First-principles data

When Ir(acac)(CO)2 adsorbed on Si-terminated IrSi(011) (axes b < a < c) (acac: acetylacetonate) is calculated with rev-vdW-DF2, the nearest-neighbour Ir_ads–Si_surf distance is 2.39 angstrom, the shortest bond from adsorbate Ir to surface Ir is 2.79 angstrom, the nearest-neighbour O_ads–Si_surf distance is 1.72 angstrom, the nearest-neighbour C_ads–Ir_surf distance is 1.95 angstrom, the nearest-neighbour C_ads–Si_surf distance is 2.43 angstrom and the maximum C-C bond length within the adsorbate is 1.49 angstrom.